First-principles data

Calculations on a Pca2_1 ZrO2 (001) slab in vacuum (6 cation layers) (polar axis along c, 1×2 supercell (53 Å²) with 2 OH⁻ adsorbed on the positive surface and 2 H⁺ on the negative, 1 Ti substituting for Zr in the negative surface's outermost cation layer) with one-shot HSE06 on r2SCAN+rVV10 orbitals and geometries (remark: the same calculation in r2SCAN+rVV10 missed its lab check) yield a segregation energy relative to the slab center (negative = favorable) of -0.686 eV per Ti.
With ωB97X-D3(BJ), we obtain for gaseous BCl3(NCMe)⁻ (doublet, anion of: (acetonitrile)trichloroboron) a B Hirshfeld charge of 0.08 e, a q_Hirshfeld per Cl atom of -0.26 e, a Hirshfeld charge on the acetonitrile ligand of -0.31 e, a Hirshfeld spin population ρ_spin(B) of 0.05, a Hirshfeld Nα − Nβ for each Cl atom of 0.00 and a Hirshfeld spin population on the acetonitrile ligand of 0.93.
With harmonic transition-state theory on r2SCAN+rVV10//rev-vdW-DF2, we obtain for the reaction BHCl* → BH* + Cl* on Ir(111) (remark: the same calculation in rev-vdW-DF2 missed its lab check on barriers) a log10 of the rate constant of the forward reaction in s⁻¹ at 200 °C of 12.2, a log10 of the rate constant of the forward reaction in s⁻¹ at 300 °C of 12.4, a log10 of the rate constant of the forward reaction in s⁻¹ at 400 °C of 12.5 and a log10 kb (s⁻¹ per site, unit coverages) at 300 °C of 5.9.
With PBEsol ΔSCF on HSE06 geometries, we obtain for a Ge atom (bonded to 4 Si at 2.38 to 2.40 Å; 8.5 Å into the Si0.75Ge0.25 from the interface) in a stack of SiO2/strained-Si0.75Ge0.25(110) (in-plane lattice constant of Si) (remark: atoms' shifts narrowly missed their lab check; one small model of the interface) a Ge 2p BE shift (reference: mean peak position inside the Si0.75Ge0.25) of 0.00 eV, a Ge 2p BE shift due to initial-state effects, relative to the average BE inside the Si0.75Ge0.25 of 0.00 eV and a ΔBE(Ge 2p) from final-state screening (vs. Si0.75Ge0.25 interior average) of 0.00 eV.
Calculations on H interstitial in 1:1:4 (In:Ga:Zn) amorphous In-Ga-Zn oxide (S4 (156-atom structural model)) with DD-PBE0 (remark: a learned potential made the glass; not checked against measurements) yield a (+1/-1) transition level below the conduction band minimum (most stable site for each charge state, hydride only for charge -1) of -0.12 eV and a (+1/-1) charge transition level below the conduction band minimum, between the most stable site of each charge state of 0.39 eV.
Calculations on the gas-phase reaction InMe2(SH) → InMe2 + SH with a collision-limit estimate on ωB97M-V//PBE0-D3(BJ) (remark: not checked against measurements) yield an upper bound on log10(k∞/s⁻¹) at 200 °C of -19.6, an upper bound on log10(k∞/s⁻¹) at 300 °C of -13.1 and an upper bound on log10(k∞/s⁻¹) at 400 °C of -8.6.
Calculations on the reaction Si2H6(g) → SiH3* + SiH3* (dissociative adsorption) at the two atoms of one dimer (bare Ge and bare Ge) on H-passivated Si0.5Ge0.5(001)-2×1, except at the reaction site, pseudomorphic to Si with −2.0% in-plane strain (in-plane supercell area 2.36 nm²) with r2SCAN+rVV10 (remark: one random arrangement of the alloy) yield a length of the shorter of the two newly formed Si–Ge bonds in the product of 2.37 Å and a length of the longer of the two newly formed Si–Ge bonds in the product of 2.37 Å.
Calculations on the fluorine interstitial in zinc-blende gallium phosphide (atoms exchanged with reservoirs of the pure elements) with rev-vdW-DF2 with HSE06 band edges (remark: a lower state may be missing; not checked against measurements) yield a formation energy ΔEf with the Fermi level at the center of the bandgap of -2.05 eV and a lowest-formation-energy charge state at midgap of -1 e.
Calculations on an O atom (bonded to 3 In and 1 Ga; 3.89 Å from the defect) at interstitial H (charge -1; as a hydroxyl; nearest metals Ga at 2.7 Å, In at 2.7 Å, In at 2.8 Å, In at 2.9 Å and In at 3.1 Å) in amorphous oxide with a metal composition of In:Ga:Zn = 2:2:1 with LAK on r2SCAN geometries (remark: such values missed their lab check; a learned potential made the glass; metals trap two of the electrons, and in HSE06 such forms are almost never as stable as charge +1) yield a ¹⁷O quadrupolar coupling constant C_Q of -2.53 MHz.
With r2SCAN with HSE06 band edges, we obtain for the silver interstitial in cubic yttrium oxide (space group Ia-3) (remark: a lower state may be missing; the guest may have taken a host atom's site; less sure for a partly filled d or f shell; the carriers may be the host's own; the host's gap may be too narrow) a charge-state transition level (-/+) referenced to the VBM of 4.32 eV and a charge-state transition level (-/+) under the CBM of 1.33 eV.
With RPBE//rev-vdW-DF2, we obtain for decomposition of adsorbed Mo(C6H6)(CO)2 to adsorbed Mo(C6H6)(CO) and adsorbed CO on the Mo(110) surface (remark: the saddle has no imaginary mode on a rigid slab; the barrier may be too low, as DFT didn't follow the whole path) a forward barrier Ea,fwd, referenced to the adsorbed reactant of 0.57 eV.
Calculations on Ta substituting for Co at the Σ11 (113)[1-10] symmetric tilt grain boundary in fluorite CoSi2 (with 2.13 solute atoms per square nanometre) with r2SCAN meta-GGA yield a nearest-neighbour Ta–Si spacing (minimum) of 2.49 Å, a nearest-neighbour Ta–Co spacing (minimum) of 2.76 Å and a normal expansion relative to the clean grain boundary of 0.20 Å.